DFT results

HSE06-D3(BJ)//r2SCAN+rVV10 run on amorphous SiO2 film surface with an areal OH density of 4.1/nm², reaction O-H* + Hf(NMe2)4 → O-Hf(NMe2)3* + HNMe2 (Hf(NMe2)4 = tetrakis(dimethylamido)hafnium) at a full inhibitor layer of butyl(dimethylamino)dimethylsilane (bound by SiMe2(nBu)(NMe2) + H* → SiC6H15* + C2H7N; 2.1 per nm²), 1.45 nm² cell (remark: not checked against measurements; one patch of a glass that a learned potential made; the slab has a lower form) finished: final-state energy with products adsorbed, relative to reactants at infinite separation = -0.95 eV, reaction energy between isolated reactants and isolated products = -0.62 eV
r2SCAN meta-GGA run on Pca2₁ Hf0.5Zr0.5O2 with 6.25% Al on cation sites, compensated by vacancies on 1.56% of O sites, (001) film at 0% biaxial strain, one quasi-random Hf15Zr15Al2O63 cell, uniform polarization reversal with oxygen crossing the cation planes, through Pbcm (remark: the same calculation in r2SCAN+rVV10 missed its lab check; real films switch at far lower fields) finished: intrinsic coercive field for forward switching, from the steepest slope of the energy path = 18.6 MV/cm, intrinsic Ec from the steepest slope of the path (backward) = 15.4 MV/cm
LAK with a full core hole on r2SCAN geometries run on amorphous phase of InGaZnO4 (3 K/ps quench), O atom (neighbours Ga at 1.83 Å (which has 4 O), Ga at 1.87 Å (5 O), In at 2.22 Å (5 O); 3.32 Å from the defect) at an O vacancy (charge 0; the missing O was bonded to 2 In and 1 Zn; nearest metals In at 1.8 Å, In at 1.9 Å, Zn at 2.0 Å, Ga at 3.0 Å and Zn at 3.4 Å), 1 eV broadening, energy scale calibrated to ZnO's measured peak (remark: such values missed their lab check; a learned potential made the glass) finished: photon energy at which the O K-edge absorption cross section first reaches 0.25 Mb = 531.76 eV, absorption-weighted mean photon energy ⟨E⟩ at the O K edge from 528 to 548 eV = 539.07 eV, position of the 1st of 3 absorption peaks at the O K edge = 535.3 eV, E_peak (O K-edge XAS, 2nd of 3 peaks) = 538.4 eV, E_peak (O K-edge absorption, peak 3 of 3) = 545.7 eV
transition-state theory on HSE06-D3(BJ)//r2SCAN+rVV10 run on GaN(10-10) with Ga-NH2 and N-H surface groups, one on each top Ga and N atom, reaction N-H* + N-GaMe2* → (N)2GaMe* + CH4 (later ligand exchange; following N-H* + GaMe3 → N-GaMe2* + CH4; the grafted Ga is bonded to one N and one NH2 of the surface), 0.99 nm² cell (remark: r2SCAN+rVV10 missed its lab check on barriers; a lower path may exist) finished: log10 k (k in s⁻¹) at 100 °C = -10.6, log10 k (k in s⁻¹) at 200 °C = -5.7, log10 k (k in s⁻¹) at 300 °C = -2.5, log10 k (k in s⁻¹) at 400 °C = -0.2
RPBE//rev-vdW-DF2 run on AlH3 adsorbed on Mo(110) (remark: the same calculation in rev-vdW-DF2 missed its lab check; some starts fell apart, so it may be short-lived) finished: adsorbate binding energy (negative = attractive) = -2.72 eV, formation energy from bulk Al and gaseous H2 = -1.42 eV
r2SCAN+rVV10 run on Mg and Ti co-doped wurtzite GaN (16.7% and 16.7% of cation sites, respectively), (0001) film at 0% biaxial strain, one quasi-random Ga32Mg8Ti8N48 cell, single domain (remark: this method missed its lab check) finished: effective piezoelectric coefficient d33,f of a clamped film along the film normal = 3.96 pm/V
DFT-LDA run on wurtzite GaN with Sc on 50% of the cation sites, with the dopants confined to every second basal plane, stress-free, Ga24Sc24N48 cell, uniform polarization reversal through the layered hexagonal structure (remark: not checked against measurements) finished: energy barrier to polarisation reversal, ΔEb = 81.2 meV per formula unit, energy difference between the reversed and initial states at fixed dopant positions = 0.2 meV per formula unit
ωB97M-V/SMD//B3LYP-D4 run on splitting of the Ti–N bond of Ti(OH)3-NH2 (a molecular model of the oxidised surface of titanium nitride) on reaction with H3PO4 in water, 3 further explicit waters, etchant at 1 mol/L, a path on which the metal first binds the new group (remark: this method missed its lab check; includes the metal's uptake of water; the metal may hold too few waters) finished: product complex (PC) electronic energy relative to infinitely separated reactants = -123.2 kJ/mol
ωB97X-D3(BJ) run on the transition state of the gas-phase abstraction Zn(CH3)2 + CH3 → Zn(CH2)(CH3) + CH4, doublet path finished: magnitude of the imaginary vibrational frequency = 1744 cm^-1, net charge of the first reactant fragment from Hirshfeld population analysis = 0.02 e, total spin population on the atoms of the first reactant = 0.49
DD-r2SCAN run on monoclinic ZrO2 (P21/c), Re on Zr's site, net spin 2 μB at charge -1 and 1 μB at charge -2, in a metastable form at charge -1 (remark: one charge is never the lowest (negative U); the spin is unsure; the host also self-traps holes; such values missed their lab check) finished: PL FWHM (0 K, hole capture, initial charge -2) = 0.48 eV
HSE06-D3(BJ)//r2SCAN+rVV10 run on a-Si3N4 with 4.3 NH2/nm² and 4.3 NH/nm², reaction [C2H3O2]* + Hf(OiPr)4 → OiPr* + [C2H3O2]Hf(OiPr)3 (Hf(OiPr)4 = tetraisopropoxohafnium) at a full inhibitor layer of acetic acid (bound by AcOH + NH2* → C2H3O2* + NH3; 4.3 per nm²), 1.16 nm² cell (remark: not checked against measurements; crowded by its periodic images; its edge-sharing tetrahedra may be unusually reactive; one patch of a glass that a learned potential made; the slab has a lower form) finished: activation barrier from the adsorbed state = 2.53 eV
r2SCAN+rVV10 run on clean Ir(111) surface, surface Ir atom (bonded to 9 Ir, and to C of the adsorbate; 0.1 Å above the adsorbate-free surface's top heavy atom) beside the adsorbed product of the step NMe2* → NMe* + CH3* (earlier: NMe2 is adsorbed alone), coverage 0.98 per nm² (remark: the product may have lower forms) finished: shortest Ir-Ir bond distance = 2.68 Å, maximum bond distance r_max(Ir–Ir) = 2.80 Å, surface–adsorbate Ir–C bond length = 2.11 Å
HSE06 hybrid DFT run on Zn and Hf co-doped wurtzite GaN (4.17% and 4.17% of cation sites, respectively), stress-free, one quasi-random Ga44Zn2Hf2N48 cell, single domain (remark: not checked against measurements) finished: stiffness matrix element C11 = 349 GPa, stiffness matrix element C12 = 134 GPa, stiffness matrix element C13 = 103 GPa, stiffness matrix element C33 = 370 GPa, stiffness matrix element C44 = 94 GPa
r2SCAN+rVV10//rev-vdW-DF2 run on reaction Pt(cyclo[CCHCHCHCH])* → Pt* + cyclo[CCHCHCHCH]* on Si-terminated PtSi(011) (axes b < a < c) (remark: this method puts whole depositions too far uphill) finished: surface reaction energy ΔE, each adsorbate in its own cell = 0.65 eV
RPBE//rev-vdW-DF2 run on dissociation of adsorbed CH2C into CHC* and H* on Al-terminated Al3Ti(110) (remark: not checked against measurements) finished: surface reaction energy ΔE, each adsorbate in its own cell = 0.69 eV
r2SCAN meta-GGA run on A-lanthanum oxide, manganese at the lanthanum position (Mn_La), net spin 3 μB at charge +1 and 4 μB at charge 0, in a metastable form at charge 0 (remark: one charge is never the lowest (negative U)) finished: configuration coordinate displacement ΔQ for the +1/0 transition = 2.86 amu^½ Å, largest shift in atomic position between the relaxed +1 and 0 charge states = 0.25 Å
r2SCAN on r2SCAN+rVV10 geometries run on silicon-rich hydrogenated amorphous silicon nitride (SiN:H) with 13% H (modelled as Si52N56H16), reaction Si-N + HF → Si-F + H-N of one molecule with one Si-N bond, mean over 3 typical bonds (remark: barely checked against measurements; the glass is a bond-switching model; probably about 0.2 eV too low, to judge by coupled cluster on molecules; many such bonds gave no path; at some sites the attacked bond doesn't fully break; at some sites a higher saddle may lie on the way) finished: saddle-point energy (isolated molecule + pristine glass taken as zero) = 1.04 eV, activation barrier ΔE‡ referenced to the molecule's most stable precursor state at the bond = 1.29 eV
r2SCAN ΔSCF run on monoclinic HfO2(001) between TaC(001) electrodes, O atom (bonded to 3 Hf at 2.02 to 2.38 Å and 1 Ta at 2.20 Å; 2.1 Å into the monoclinic HfO2(001) from the electrode's outer plane) in a stack (remark: atoms' shifts narrowly missed their lab check; one small model of the interface; the oxide's binding energies are probably too high) finished: O 1s binding energy relative to the Fermi level, calibrated to one measured line = 531.42 eV
rev-vdW-DF2 run on dissociation of adsorbed CH3C into CH2C* and H* on Si-terminated TaSi2(10-12) finished: transition-state C–H bond length for the bond being broken = 1.62 Å, rigid-slab imaginary frequency at the first-order saddle point, given as a positive number = 833 cm^-1, net atomic Bader charges summed over the adsorbate in the transition state = -1.60 e, E_ZPE(TS) − E_ZPE(IS) = -0.17 eV
a mean-field microkinetic model on rev-vdW-DF2 (worse than guessing on published processes) run on thermal ALD of RuSi on Ru/Si-terminated CsCl-type RuSi(110) from Ru(acac)3, then SiH4, doses: 10 Pa for 2 s then 100 Pa for 10 s, with 5 s purges, acac: acetylacetonate (remark: this model missed its lab check; the model has no sink for the precursor's carbon, so any that stays limits growth; saturation is unsure, as dense layers rebuild the surface; no growth of RuSi, with solid SiO2 favoured; that may be false, as this functional puts deposition too far uphill) finished: net GPC (Ru, 100 °C) = 0.00 atoms/nm², net GPC (Si, 100 °C) = 0.00 atoms/nm², net GPC (Ru, 200 °C) = 0.00 atoms/nm², net GPC (Si, 200 °C) = 0.00 atoms/nm², net GPC (Ru, 300 °C) = 0.00 atoms/nm², net GPC (Si, 300 °C) = 0.00 atoms/nm²
HSE06 on r2SCAN geometries run on amorphous Ga-Zn-O with Ga:Zn = 2:1, Ga atom (neighbours O at 1.82, 1.87, 1.88 and 2.26 Å; H at 1.79 Å; nearest metal Zn at 2.90 Å; 1.76 Å from the defect) at an O vacancy holding one H (charge +1; as H on metal; the missing O was bonded to 3 Ga; nearest metals Ga at 1.8 Å, Ga at 2.0 Å, Ga at 2.3 Å, Zn at 3.2 Å and Ga at 3.3 Å) (remark: such values missed their lab check; a learned potential made the glass; the sign means little, as η is near 1) finished: ⁷¹Ga quadrupole coupling constant (C_Q) = -17.8 MHz, EFG tensor asymmetry = 0.99
r2SCAN+rVV10 run on 4-atom Ir cluster on bare Ti-terminated TiN(111), lowest form found, unreacted with the surface (remark: this method missed its lab check; a larger cell may hold a lower, longer shape; the program warned about an electronic state; the slab's magnetism may be an artefact) finished: binding energy per atom relative to isolated adatoms (positive = bound) = 0.15 eV, single-atom removal energy, referenced to an isolated adatom on the surface = 0.29 eV
ωB97M-V//r2SCAN+rVV10 run on 1,2,4-triazole adsorbed on amorphous HfO2 with 6.7 OH per nm², coverage 0.84 per nm², intact (remark: not checked against measurements; one small patch, and a learned potential made the glass) finished: electronic adsorption energy ΔE_ads, exothermic negative = -1.59 eV
LDA on rescaled PBEsol geometries run on CoSi2 (cobalt disilicide), open step edge parallel to [11-2] between (111) terraces, fluorite structure, unreconstructed, terrace ending in a whole Si-Co-Si layer, one layer high, from the vicinal (132) surface with terraces 7.5 Å wide, third lowest-energy edge termination in PBEsol at midway chemical potentials, whose least coordinated atom is Co with 4 neighbours, with 1 fewer Si atom per period than the crystal and its terraces would have (remark: the same calculation in r2SCAN+rVV10 missed its lab check) finished: step energy per repeat unit at the midpoint of the pure-element chemical potential limits = 2340 meV, step formation energy β per unit length (chemical potentials halfway between the elemental limits) = 361.4 meV/Å, step formation energy per period in the Co-rich limit (μ_Co of pure Co) = 1878 meV, step formation energy per period in the Si-rich limit (μ_Si of pure Si) = 2802 meV
ωB97M-V/SMD//B3LYP-D4 run on breaking of the Si-O bond in a cluster model of SiO2, Si(OSiH3)F2-OSiH3, on reaction with H2F3⁻ in the aqueous phase, 3 further explicit waters, etchant at 1 mol/L, an alternative to the lowest path found, associative path (remark: this method missed its lab check) finished: Gibbs free energy of activation ΔG‡ at 25 °C for the greatest climb from the reactants or any previously reached minimum = 32.3 kJ/mol
r2SCAN-D4//PBE0-D3(BJ) run on the gas-phase reaction ZnMe(NHiPr) → ZnHMe + HN=CMe2 (remark: not checked against measurements) finished: one-step enthalpy of the transition state relative to the reactants at 298 K = 143.0 kJ/mol
HSE06 on r2SCAN geometries run on amorphous In-Zn oxide (In:Zn = 1:2), In atom (neighbours O at 2.08, 2.12, 2.16, 2.17 and 2.22 Å; nearest metal In at 3.13 Å; 6.92 Å from the defect) at an O vacancy (charge +1; the missing O was bonded to 2 In and 2 Zn; nearest metals Zn at 2.1 Å, Zn at 2.2 Å, In at 2.3 Å, In at 2.6 Å and Zn at 3.3 Å) (remark: not checked against measurements; a learned potential made the glass; it may ionize in a larger cell; this method's Ga and In couplings were 30 to 70% too small in two measured radicals; the isotropic part lacks core polarization; this form is never the stable one in HSE06) finished: isotropic hyperfine parameter a for In-115 = 176 MHz, smallest-magnitude principal value of the ¹¹⁵In hyperfine tensor = 170 MHz, intermediate-magnitude principal value of the ¹¹⁵In hyperfine tensor = 171 MHz, principal ¹¹⁵In hyperfine coupling constant of greatest magnitude = 186 MHz
HSE06 hybrid DFT run on zircon-type hafnium silicate, hafnium vacancy defect (Vac_Hf), net spin 1 μB at charge -1 and 0 μB at charge -2 (remark: one charge is never the lowest (negative U)) finished: configuration coordinate displacement ΔQ for the -1/-2 transition = 2.67 amu^½ Å, largest shift in atomic position between the relaxed -1 and -2 charge states = 0.16 Å
r2SCAN+rVV10 run on M-phase (P21/c) Hf0.5Zr0.5O2 (001) film with 6 layers of metal ions and vacuum on both sides, Hf and Zr in alternate planes, with 1 HF taken up on each face per 27 Å² cell (remark: not checked against measurements; sensitive to the arrangement of H) finished: mean cation Bader charge QB in cation layer 1 from the higher-vacuum-level side = 2.66 e, mean cation Bader charge QB in cation layer 2 from the higher-vacuum-level side = 2.66 e, mean cation Bader charge QB in cation layer 3 from the higher-vacuum-level side = 2.66 e, mean cation Bader charge QB in cation layer 4 from the higher-vacuum-level side = 2.66 e, mean cation Bader charge QB in cation layer 5 from the higher-vacuum-level side = 2.66 e, mean cation Bader charge QB in cation layer 6 from the higher-vacuum-level side = 2.66 e
r2SCAN + T-matrix and Boltzmann transport run on MgO (magnesium oxide), nickel at the magnesium position (Ni_Mg), charge +2, no free-carrier scattering, 1e20 defects/cm³, 300 K, relaxation-time approximation (remark: this method missed its lab check on dopants that give free carriers; the defect's scattering is probably a little low) finished: frequency below which phonons contribute 50% of κL = 5.7 THz, cutoff phonon mean free path for 50% accumulation of κ_lat = 34 nm
r2SCAN meta-GGA run on amorphous Ga2O3, O atom (bonded to 3 Ga; 2.74 Å from the defect) at an O vacancy holding one H (charge -1; as H on metal; the missing O was bonded to 4 Ga; nearest metals Ga at 1.2 Å, Ga at 1.5 Å, Ga at 3.2 Å, Ga at 3.4 Å and Ga at 3.4 Å) (remark: such values missed their lab check; a learned potential made the glass; metals trap two of the electrons, and in HSE06 such forms are almost never as stable as charge +1) finished: ¹⁷O C_Q = 5.48 MHz, EFG tensor asymmetry = 0.79
DFT (PBEsol) run on NiSi (nickel monosilicide) (Pnma), titanium at the nickel position (Ti_Ni) (remark: not checked against measurements) finished: formation energy relative to the most stable Ti site in the extreme Ni-rich limit, where a native defect has zero formation energy = 2.00 eV, formation energy relative to the most stable Ti site in the extreme Si-rich limit, where a native defect has zero formation energy = 0.00 eV, ΔEf relative to the most stable Ti site (midpoint chemical potentials) = 0.00 eV